DFT results

crystal  space group  system  functional  remark  result
clean W(110)  -  reaction PhSH → S* + C6H5* + H* (in which further bonds part too; PhSH = benzenethiol), in-plane cell area 1.13 nm²  optB88-vdW//r2SCAN+rVV10  not checked against measurements; other bonds change too  reaction energy (from the separated reactants to the adsorbed products) -5.71 eV
gaseous ReC5O5 in the saturated vapor over solid Re2(CO)10  -  molecular solid crystallizing in C2/c, primitive cell containing 2 formula units  PBE0-D4//rev-vdW-DF2  the same calculation in rev-vdW-DF2 missed its lab check on differences between like compounds; melting and decomposition are ignored; this method overstates metal-organics' vapor pressures, on average over tenfold  mole fraction (at the temperature where the vapor pressure is 1 Torr) 6.8e-12
non-crystalline Si<sub>4</sub>O<sub>5</sub>N<sub>2</sub>  -  one He atom, one amorphous cell, at its Si7N3O4 ring bottleneck, nearest atom 2.21 Å from the center in the gas-free matrix, minimum penetrant–matrix distance He–O 2.33 Å  r2SCAN+rVV10  a learned potential made the glass  length of the hop over the barrier 6.3 Å; largest net move of an atom of the glass in the hop over the barrier 0.0 Å; barrier of that single hop from its shallower side (at coarser settings) 0.16 eV; barrier of that single hop from its deeper side (at coarser settings) 0.22 eV
gaseous GaOCl  -  name: chlorooxogallium  ωB97M-V without VV10//ωB97X-D3(BJ)  -  dipole moment 3.65 D
Zr-O bond breaking by HBr(aq) in ZrO<sub>2</sub> modeled as a Zr(OH)<sub>3</sub>-OZr(OH)<sub>3</sub> cluster  -  pathway with the new ligand coordinating to the metal first, 3 additional explicit waters, preformed etchant complex at 1 mol/L  PBE0-D3(BJ)/SMD//B3LYP-D4  this method missed its lab check; the change with temperature is unreliable; the metal has fewer neighbors than in many solids, so may react far more easily than its film; the metal may hold too few waters; ωB97M-V's barriers on metals are below measured ones; forms with a further bridge, which can be much lower, were left out  log10 of the Eyring rate per bond in s⁻¹ (80 °C, 1 mol/L of preassociated etchant) 6.2
a-Al<sub>2</sub>O<sub>3</sub> with a surface OH coverage of 7.2 per nm²  -  H2 adsorbed on a full inhibitor layer of 1,2,4-triazole (bound by triazole + OH* → C2H2N3* + H2O; 2.7 per nm²), 1.11 nm² surface unit cell, gas-phase pressure of 10 Pa  transition-state theory on optB88-vdW//r2SCAN+rVV10  r2SCAN+rVV10 missed its lab check on layers' densities and losses; one patch of a glass that a learned potential made; the slab has a lower form  log10 of the equilibrium fractional coverage by the intact molecule, ignoring reactions (250 °C) -9.2
1st TS for Si-N cleavage with HF<sub>2</sub>⁻(aq) as the etching species and the Si(NH<sub>2</sub>)<sub>3</sub>-N(CH<sub>3</sub>)<sub>2</sub> cluster standing in for SiCN  -  3 further explicit waters, etchant at 1 mol/L, associative path; at this point: Si-F forms  B3LYP-D4/C-PCM  -  Si-N distance (bond to the leaving group) 1.898 Å; magnitude of the imaginary frequency 158 cm-1; Si-F distance (forming bond) 2.295 Å; angle between the forming bond and the bond to the leaving group 74 degrees
reaction Al(C2H5)(acac)* → Al(acac)* + C2H5* on Al/Co-terminated CoAl(110)  -  acac: acetylacetonate  harmonic transition-state theory on RPBE//rev-vdW-DF2  -  log10 of the backward rate constant in s⁻¹ (300 °C, per site at unit coverages) 6.1
dissociation of adsorbed PO into adsorbed O and P on Si-terminated NiSi<sub>2</sub>(111)  -  -  harmonic transition-state theory on RPBE//rev-vdW-DF2  -  log10 of the forward rate constant in s⁻¹ (200 °C) 5.7; log10 of the forward rate constant in s⁻¹ (300 °C) 7.1; log10 of the forward rate constant in s⁻¹ (400 °C) 8.0; log10 of the backward rate constant in s⁻¹ (300 °C, per site at unit coverages) 6.3
the aqueous oxidation of the Si-H bond of Si(BH3⁻)(SiH3)(OH)-H (a cluster model of silicon with boron) by peracetic acid  -  3 further explicit waters, etchant at 1 mol/L, one-step oxidation  ωB97M-V/C-PCM//B3LYP-D4  this method missed its lab check; B3LYP-D4 and ωB97M-V disagree, so the saddle may be misplaced  Gibbs energy barrier at 25 °C (largest rise from the reactants or any minimum reached first) 106.5 kJ/mol; log10 of the Eyring rate per bond in s⁻¹ (25 °C, 1 mol/L of etchant) -5.9
gas-phase reaction Hf(CH3)2Cp2 + Si(OH)2(OSiH3)2 → Hf(OSi(OH)(OSiH3)2)(CH3)Cp2 + CH4  -  second reactant: a molecular model of a geminal silanol; surface modeled: silica  ωB97X-D3(BJ)  -  activation entropy at 298 K and 1 bar (from separated reactants, singlet path) -229.6 J/(mol K); zero-point contribution to the activation enthalpy (from separated reactants, singlet path) 5.0 kJ/mol
In-Ga-O in the amorphous phase (In:Ga at. ratio 3:1)  -  Ga atom (bonded to 4 O; 2.79 Å from the defect) at interstitial H (charge -1; as a hydroxyl; nearest metals In at 2.7 Å, In at 2.7 Å, In at 2.7 Å, Ga at 2.8 Å and In at 3.2 Å)  DFT-r2SCAN  not checked against measurements; a learned potential made the glass; metals trap two of the electrons, and in HSE06 such forms are almost never as stable as charge +1; includes a lasting rearrangement of the glass; without the cell's charged background, about 0.2 eV higher per unit of positive charge; with the core hole its sign may differ  initial-state Ga 1s binding-energy shift (relative to its element's mean in the defect-free film) -0.14 eV; initial-state Ga 1s binding-energy shift (relative to the same atom without the defect) 0.23 eV
lanthanum aluminum germanide (LaAlGe)  I4<sub>1</sub>md, #109  r2SCAN-relaxed structure  HSE06 + Boltzmann transport with a constant mean free path  the same calculation in r2SCAN missed its lab check; its Fermi surface is small, so slight doping could change this greatly; this method found a gap on its coarse mesh, which may be false  apparent carrier density from the size of the mean Hall coefficient at 295 K 0.285 ×10²² cm⁻³; Hall mobility at 295 K per nm of mean free path 1.42 cm²/(V s)
rhodium metal (Rh)  Fm-3m, #225  Ge solute substituting for Rh at the 60° dislocation with Burgers vector 1/2⟨110⟩, slip vector 1/2⟨110⟩ on (111), line sense along ⟨110⟩, one defect per 8.0 Å of dislocation length  DFT-PBEsol  the same calculation in r2SCAN missed its lab check in other metals  binding energy to the dislocation (positive if they attract) 0.42 eV
dissociative electron capture by gaseous SiHFCl<sub>2</sub> to give SiHCl<sub>2</sub> + F⁻  -  -  CCSD(T)//ωB97X-D3(BJ)  not checked against measurements  thermochemical threshold energy at 0 K 3.35 eV
a-InGaZnO<sub>4</sub> (cooling rate 3 K/ps)  -  O atom (of those within 4 Å) whose 1s level changes most at an O vacancy holding one H (charge +1)  r2SCAN ΔSCF  not checked against measurements; a learned potential made the glass; some sites include a lasting rearrangement of the glass  scatter (1σ) of the core-level O 1s binding-energy shift (over 21 sites) 0.47 eV
a-SiCN:H (39 at.% H, Si<sub>36</sub>N<sub>22</sub>C<sub>28</sub>H<sub>54</sub>)  -  reaction Si-H + HCl → Si-Cl + H2 of one molecule with one Si-H bond, typical-bond average, N = 3  PBE0-D3(BJ) on r2SCAN+rVV10 geometries  the same calculation in r2SCAN+rVV10 missed its lab check on reaction energies; the glass is a bond-switching model  reaction energy (from the free gas and the empty glass, with the by-product removed to the gas, negative if favourable) -0.95 eV
zinc blende aluminum arsenide  -  H incorporated on the As sublattice (H<sub>As</sub>), charge state +2, H relaxed off-center  DFT-HSE06  -  distance from H to Al (the 2 nearest Al among the neighbors of H and of its starting site) 1.93 Å; stretching force constant between H and Al (the 2 nearest Al among the neighbors of H and of its starting site) 0.1 eV/Å²; distance from H to Al (the 3rd to 4th nearest Al among the neighbors of H and of its starting site) 3.66 Å; stretching force constant between H and Al (the 3rd to 4th nearest Al among the neighbors of H and of its starting site) -0.2 eV/Å²
the gas-phase dissociative ionization e⁻ + BMe2(OAc) → BMe(OAc) + CH3⁺ + 2 e⁻  -  -  PBE0-D3(BJ)//ωB97X-D3(BJ)  not checked against measurements  thermochemical threshold energy at 0 K 13.37 eV
formation of 2 H* from surface-bound H<sub>2</sub> on the (111) facet of Ir with CH<sub>2</sub>CHCH<sub>2</sub> already adsorbed at an areal density of 2.9 nm⁻²  -  slab cell with a surface area of 1.03 nm²  rev-vdW-DF2  not checked against measurements  reaction energy (each species adsorbed separately) -0.95 eV
CaCoSi  P4/nmm  r2SCAN structure  DFT-r2SCAN  without dispersion, so weakly bound layers or chains may lie too far apart  product ρλ of resistivity and mean free path (constant mean free path, along a) 18.2 ×10⁻¹⁶ Ω m²; product ρλ of resistivity and mean free path (constant mean free path, along c) 14.1 ×10⁻¹⁶ Ω m²; product ρλ of resistivity and mean free path (constant mean free path, from the conductivity's mean over directions) 16.6 ×10⁻¹⁶ Ω m²
periclase (magnesia)  -  interstitial Ti (Ti<sub>i</sub>)  DFT-r2SCAN  -  distance from the Ti atom to its nearest neighbour, O (charge +3) 1.93 Å; distance from the Ti atom to its nearest neighbour, O (charge +2) 1.84 Å; distance from the Ti atom to its nearest neighbour, O (charge +1) 1.98 Å; distance from the Ti atom to its nearest neighbour, O (charge 0) 1.77 Å
reaction H2* + Cl* → HCl* + H* on Al-terminated θ-CuAl2(001) precovered with 9.6 Cl per nm²  -  slab cell with a surface area of 1.46 nm²  harmonic transition-state theory on RPBE//rev-vdW-DF2  the surface itself rearranges; an adsorbed state may be short-lived; the layer has a lower arrangement that the search missed; the barrier may be too high, as the path starts above the reactants' lowest state; may include a further rebuilding of the surface  log10 of the forward rate constant in s⁻¹ (200 °C, per site at unit coverages) -8.4; log10 of the forward rate constant in s⁻¹ (300 °C, per site at unit coverages) -5.3; log10 of the forward rate constant in s⁻¹ (400 °C, per site at unit coverages) -3.1
the reaction Al(CH3)3Cl* + Ti(CH3)Cl2* → Ti(CH3)2Cl2* + Al(CH3)2Cl* on Al-terminated γ-TiAl(110)  -  -  harmonic transition-state theory on optB88-vdW//rev-vdW-DF2  the same calculation in rev-vdW-DF2 missed its lab check on barriers; the saddle is only one stage's, and another may be higher; DFT didn't follow the whole path  log10 of the forward rate constant in s⁻¹ (200 °C, per site at unit coverages) 10.4; log10 of the forward rate constant in s⁻¹ (300 °C, per site at unit coverages) 10.8; log10 of the forward rate constant in s⁻¹ (400 °C, per site at unit coverages) 11.1; log10 of the backward rate constant in s⁻¹ (300 °C, per site at unit coverages) 5.5
gaseous TeOCl2⁺  -  doublet, cation of: dichlorooxotellurium  ωB97X-D3(BJ)  -  Hirshfeld charge on the Te atom 0.89 e; Hirshfeld charge on the O atom -0.05 e; Hirshfeld charge on each Cl atom 0.08 e; Hirshfeld spin population on the Te atom 0.04; Hirshfeld spin population on the O atom 0.91; Hirshfeld spin population on each Cl atom 0.03
cyclo[CH<sub>2</sub>CH<sub>2</sub>CH<sub>2</sub>CH<sub>2</sub>CH<sub>2</sub>]* → cyclo[CH<sub>2</sub>CH<sub>2</sub>CH<sub>2</sub>CH<sub>2</sub>CH]* + H* on the Al-terminated (110) surface of Al<sub>3</sub>Ti  -  -  rev-vdW-DF2  -  C-H distance in the transition state (breaking bond) 1.64 Å; magnitude of the transition state's imaginary frequency (rigid slab) 1218 cm-1; net Bader charge on the adsorbate in the transition state -0.92 e; zero-point correction to the forward barrier -0.18 eV
outward diffusion of B at the Ru/Si-terminated CsCl-type RuSi(110) surface  -  absorbed B (up to 2.15 Å deep) to adsorbed, each in its lowest-energy site, 1.4 atoms/nm²  RPBE on rescaled rev-vdW-DF2 geometries  not checked against measurements; a host atom moved far off its site  overall barrier (without zero-point energy) 0.02 eV
a-Si<sub>3</sub>N<sub>4</sub> with an areal density of 4.3 per nm² for NH<sub>2</sub> and 4.3 per nm² for NH  -  reaction [CH3O3S]* + Mo(CO)6 → [CH3O3S]Mo(CO)5* + CO at a full inhibitor layer of methanesulfonic acid (bound by MeSO3H + NH2* → CH3SO3* + NH3; 3.4 per nm²), 1.16 nm² surface unit cell, gas-phase pressure of 10 Pa  transition-state theory on optB88-vdW//r2SCAN+rVV10  not checked against measurements; its edge-sharing tetrahedra may be unusually reactive; one patch of a glass that a learned potential made; the slab has a lower form; with estimated vibrations  log10 of the net rate per site in s⁻¹, ignoring competing reactions (150 °C) -6.3; log10 of the net rate per site in s⁻¹, ignoring competing reactions (250 °C) -5.0; log10 of the net rate per site in s⁻¹, ignoring competing reactions (350 °C) -4.1
Ge(111)-H surface  -  reaction AsH3(g) + H* → AsH2* + H2(g) (exchange with a surface group; the two bonds swap partners) at a surface Ge atom, in-plane supercell area 1.25 nm²  transition-state theory on HSE06-D3(BJ)//r2SCAN+rVV10 with a CCSD(T) cluster correction  not checked against measurements  log10 of the rate of crossing the barrier in s⁻¹ (from the gas at 1 Torr, per free site, 300 °C) -13.3; log10 of the rate of crossing the barrier in s⁻¹ (from the gas at 1 Torr, per free site, 400 °C) -10.9; log10 of the rate of crossing the barrier in s⁻¹ (from the gas at 1 Torr, per free site, 500 °C) -9.0; log10 of the rate constant of crossing the barrier in s⁻¹ (from the adsorbed state, 300 °C) -5.6; log10 of the rate constant of crossing the barrier in s⁻¹ (from the adsorbed state, 400 °C) -3.0
I atom loss from gaseous SiH<sub>2</sub>BrI to form SiH<sub>2</sub>Br  -  -  B2GP-PLYP-D3(BJ)//ωB97X-D3(BJ)  not checked against measurements  bond dissociation energy at 0 K 3.10 eV
isolated system of one neutral rubidium atom and one neutral niobium atom  -  ΔE = E<sub>pair</sub> − ΣE_atom, lowest electronic state identified  scalar-relativistic r2SCAN  not checked against measurements  interaction energy (1.3 Å apart) 59.95 eV; interaction energy (1.4 Å apart) 40.33 eV; interaction energy (1.5 Å apart) 27.21 eV; interaction energy (1.6 Å apart) 18.32 eV; interaction energy (1.8 Å apart) 8.179 eV; interaction energy (2 Å apart) 3.611 eV
Br atom loss from gaseous HfCl<sub>2</sub>Br<sub>2</sub> to form HfCl<sub>2</sub>Br  -  -  PBE0-D3(BJ)//ωB97X-D3(BJ)  not checked against measurements  bond dissociation energy at 0 K 4.51 eV